At the r²SCAN level, V_Fe^× in Al5Co4Fe [P4/mmm, No. 123] (40-atom host supercell) (remark: doubtful) shows a density of states N(E) averaged over approximately EF ± 0.4 eV of 0.348 states/eV per atom, a spin polarisation of the electronic states near the Fermi level of 6.31 %, a total magnetic moment per cell of 0.191 Bohr magnetons and a largest on-site spin moment of 1.642 Bohr magnetons.
At the PBEsol+DMFT level, HfRu2FeC [P4/mmm] shows a largest persistent d-electron local moment in the paramagnet of 0.514 Bohr magnetons and a largest instantaneous d-shell magnetic moment of 1.816 Bohr magnetons.
At the GGA-PBEsol level, Ag_Pt (site 1 of 3) in Pt10Na3Si5 [R32, No. 155] (site fraction 1/20) shows a ΔE_sub of 0.49 eV.
According to HSE06, B substituting for C (site 1 of 4) in Si2C [Cm] (1 in 12) (remark: doubtful: it includes the strain energy of another functional's geometry) has a ΔE_sub of -0.75 eV.
At the GGA-PBEsol level, Co6TaTi [Pmm2, No. 25] shows a density of states N(E) averaged over approximately EF ± 0.4 eV of 1.221 states/eV per atom, a spin polarisation of the electronic states near the Fermi level of -33.47 % and a largest on-site spin moment of 0.941 Bohr magnetons.
At the MACE-MPA-0+D3(BJ) (machine-learned potential) level, Al4GaN2P3 [I-4m2, No. 119] shows a wavenumber of the lowest-lying optical phonon at the Brillouin zone centre (negative if imaginary) of 92.48 cm^-1.
At the r²SCAN level, Au_Cu (next to 3 Ca and 6 Mg) in CuMgCa [P31m, No. 157] (site fraction 1/18) shows a ΔE_sub of -1.63 eV.
At the HSE06 level, Be2CdS3 [Cc, No. 9] shows a formation energy of -0.97 eV per atom.
According to r²SCAN, Nb_Ag in face-centered cubic Ag (site fraction 1/27) has an a-axis lattice constant of 4.109 angstrom, an average of the 12 shortest interatomic distances from the doping site of 2.901 angstrom and a relative variation of the volume per atom of 0.468 %.
According to HSE06, a (11-20) film of Cu2AgRu (film thickness ~8 Å) has a calculated electronic band gap of 0.00 eV.
According to MS-PBEl, the (10-11) surface of YSi2 [P6/mmm] (13.1 Å film) (remark: doubtful: it includes the strain energy of another functional's geometry) has a surface energy of 0.53 J/m2.
At the r²SCAN level, V_In^× in ordered In0.25Al0.75P [Cm, No. 8] (48-atom host supercell) shows a mean outward NN displacement Δr around the defect of -0.162 angstrom and a largest displacement magnitude among host-lattice atoms of 0.332 angstrom.
According to DD-r2SCANH, a neutral As interstitial in Ga3Al2As3Sb2 [Imm2] (30-atom cell) (remark: doubtful: a missing or small moment may come from starting with too little spin, or none) has a calculated largest gap near EF of 0.779 eV, a calculated energy of the lowest unoccupied state relative to the highest occupied state of 0.000 eV, a total magnetic moment per cell of 0.000 Bohr magnetons and a largest on-site spin moment of 0.000 Bohr magnetons.
According to r²SCAN, Zn_Si in SiO2 [P6322, No. 182] (site fraction 1/12) has a ΔE_sub of 9.72 eV.
According to r2SCAN+rVV10+SOC, RaFAt(100) surface [P4/nmm, No. 129] (film thickness 9.6 Å) (remark: doubtful: it includes the strain energy of another functional's geometry) has a surface energy of 0.46 J/m2.
According to EAM (force field), Al6Co5Fe [Cmmm, No. 65] has a bulk modulus B of 129 GPa.
At the GGA-PBEsol level, SnCu2Sr(11-20) surface [R-3m, No. 166] (film thickness 6.7 Å) shows a density of states N(E) averaged over approximately EF ± 0.2 eV of 0.542 states/eV per atom.
At the MACE-MPA-0 (machine-learned potential) level, Pb_Nb in Cr3Si-type AlNb3 (site fraction 1/24) shows a ΔE_sub of 1.05 eV.
At the r2SCAN+D4 level, HgCsBrICl [P21/m, No. 11] shows a directional harmonic mean hole mass ⟨1/mh*⟩⁻¹ of 1.577 mₑ.
At the HSE06+D3 level, a sheet of AlGaS3 [Cmc21, No. 36] (layer number N = 1) shows an energy of cleavage of 0.25 J/m2.
According to r2SCAN+rVV10, V_O^× (2-fold site) in Cu3P2O8 [R3, No. 146] (26-atom host supercell) (remark: not the ground state) has a total magnetic moment per cell of 6 Bohr magnetons and a largest on-site spin moment of 0.700 Bohr magnetons.
At the r²SCAN level, Ni3Sc2Y(110) surface [P4/mmm, No. 123] (film thickness 4.5 Å) shows a density of states N(E) averaged over approximately EF ± 0.2 eV of 0.736 states/eV per atom.
At the r2SCAN+D3(BJ)-ATM level, Pd8Nb(100) surface [I4/mmm, No. 139] (film thickness 8.2 Å) (remark: doubtful: it includes the strain energy of another functional's geometry) shows a surface energy of 2.22 J/m2.
According to r²SCAN, Pd2Ni4Co6Fe3 [Cm, No. 8] has a net magnetic moment μ of 1.54 μB/atom.
According to HSE06, Mn_V (6-fold site) in V9Ta4 [R-3m, No. 166] (site fraction 1/36) (remark: doubtful: the cell isn't fully relaxed) has a density of states N(E) averaged over approximately EF ± 0.4 eV of 0.710 states/eV per atom.
At the PET-OMAD-S (machine-learned potential) level, CuScSe2 [P2/m, No. 10] shows a G_VRH of 33.49 GPa, a polycrystalline Young's modulus (Hill) of 85.86 GPa and a Poisson's ratio (Hill) of 0.282.
According to HSE06, HfSiC2 [Pmc21] has a calculated electronic band gap of 1.02 eV.
At the HISS level, B_i^× in Y2LaMg5 [I4/mmm, No. 139] (40-atom host supercell) shows a density of states N(E) averaged over approximately EF ± 0.4 eV of 0.492 states/eV per atom.
According to LDA, ordered Cd0.2Hg0.4Zn0.4Se(010) surface [Imm2, No. 44] (film thickness 8.3 Å) has a VBM depth below vacuum of 5.41 eV.
At the LDA level, Y4LaP5(100) surface [Immm, No. 71] (film thickness 8.0 Å) (remark: doubtful: it includes the strain energy of another functional's geometry) shows a surface energy of 1.55 J/m2.
At the r²SCAN level, Sr5Si4(010) surface [C2/m, No. 12] (film thickness 4.8 Å) shows a density of states N(E) averaged over approximately EF ± 0.2 eV of 0.575 states/eV per atom.
At the GGA-PBEsol level, Sn substituting for In in MgZr2In [P4/mmm] (1 in 8) shows a ΔE_sub of -0.54 eV.